[PBEsol] α-cristobalite SiO2(101) slab bearing 4.9 single silanols (≡Si-OH) per square nanometer of surface, band of the torsion of OH bonded to Si (the higher in wavenumber of 2 such; one mode per cell) at the reacting site after the step O-H* + SiPh(OMe)3 → O-SiPh(OMe)2* + MeOH, 1.6 nm² cell (remark: not checked against measurements; the product may have lower forms; rough, from few k-points): in-plane IR intensity per cell (x + y) = 25 km/mol
[r2SCAN+rVV10] otherwise H-passivated Si(001)-(2×1) surface, band of the bend of SiH bonded to Ge and two Si (2 modes per cell) at the reacting site after the step Si2H6(g) → Si2H5* + H* (at the two atoms of one dimer (bare Si and bare Ge)), 2.4 nm² cell (remark: not checked against measurements; this method's intensities are noisy on Si and Ge, and weak ones by twofold or more; the product may have lower forms): infrared intensity I⊥ (per cell, field perpendicular to the surface plane) = 0.5 km/mol
[r2SCAN+rVV10] β-Si3N4(0001) covered with NH2 (6.0 nm⁻²) and NH (6.0 nm⁻²), band of the symmetric N-H stretch of hydrogen-bonded NH2 bonded to Si (the lower in wavenumber of 2 such; 2 modes per cell) at the reacting site after the step N-MoF5* + NH3 → N-MoF4(NH2)* + HF (earlier: MoF6 binds at N-H and loses F as HF; one surface proton had also moved), 1.5 nm² cell (remark: not checked against measurements; the product may have lower forms): infrared intensity I⊥ (per cell, field perpendicular to the surface plane) = 11 km/mol
[PBEsol] diamond C(111):H surface (one H per top-layer C), band of the C-H stretch of CH bonded to three C (5 modes per cell) at the reacting site before the step C-H* + MoO2Cl2 → C-MoO2Cl* + HCl, 0.9 nm² cell (remark: not checked against measurements; rough, from few k-points): in-plane IR intensity per cell (x + y) = 0.0 km/mol
[r2SCAN+rVV10] Ge(100)-(2×1), with one H on each dimer atom, band of the torsion of CH3 bonded to N (4 modes per cell) at the reacting site after the step Ge-H* + Hf(NEtMe)4 → Ge-Hf(NEtMe)3* + HNEtMe, 1.3 nm² cell (remark: not checked against measurements; this method's intensities are noisy on Si and Ge, and weak ones by twofold or more; the product may have lower forms): infrared intensity I⊥ (per cell, field perpendicular to the surface plane) = 5.7 km/mol
[PBEsol] hydroxylated bixbyite In2O3(111) surface with 3.4 bridging OH/nm², band of the bend of OH bonded to Hf and In (the higher in wavenumber of 2 such; one mode per cell) at the reacting site after the step O-H* + HfCl4 → O-HfCl3* + HCl, 1.8 nm² cell (remark: not checked against measurements; the product may have lower forms): infrared intensity I⊥ (per cell, field perpendicular to the surface plane) = 90 km/mol
[r2SCAN+rVV10] H-terminated Si0.5Ge0.5(100)-(2×1) (one H per dimer atom), band of the bend of SiH bonded to three Ge (2 modes per cell) at the reacting site after the step Si-H* + Hf(NMe2)4 → Si-Hf(NMe2)3* + HNMe2, 1.2 nm² cell (remark: not checked against measurements; this method's intensities are noisy on Si and Ge, and weak ones by twofold or more; one random arrangement of the alloy; the product may have lower forms): infrared intensity I⊥ (per cell, field perpendicular to the surface plane) = 0.6 km/mol
[rev-vdW-DF2] bare AlN(10-10), band of the umbrella of CH3 bonded to Al and Si (mixed with the umbrella of CH3 bonded to Si; one mode per cell) at the reacting site after the step SiMe3(NMe2) → SiMe3* + NMe2*, 0.9 nm² cell (remark: not checked against measurements; the product may have lower forms): infrared intensity I⊥ (per cell, field perpendicular to the surface plane) = 17 km/mol
[rev-vdW-DF2] clean Si0.25Ge0.75(001)-2×1, band of the rock of SiH3 bonded to Si (mixed with the motion of the slab's own bonds; 2 modes per cell) at the reacting site after the step SiH4(g) → SiH3* + H* (at the two atoms of one dimer (bare Si and bare Si)), 2.5 nm² cell (remark: not checked against measurements; the product may have lower forms): infrared intensity I⊥ (per cell, field perpendicular to the surface plane) = 1.2 km/mol
[PBEsol] amorphous Ta2O5 with 4.7 OH per nm², band of the bend of OH bonded to two Ta (the higher in wavenumber of 2 such; one mode per cell), 1.3 nm² cell (remark: not checked against measurements; one small patch, and a learned potential made the glass): infrared intensity I⊥ (per cell, field perpendicular to the surface plane) = 6.0 km/mol
[r2SCAN+rVV10] hydroxylated monoclinic HfO2(-111), with 2.3 terminal OH and 2.3 bridging OH per nm², band of the O-H stretch of OH bonded to two Hf (one mode per cell) at the reacting site after the step O-H* + HfBr4 → O-HfBr3* + HBr, 1.3 nm² cell (remark: not checked against measurements; the product may have lower forms): infrared intensity I⊥ (per cell, field perpendicular to the surface plane) = 1.1 km/mol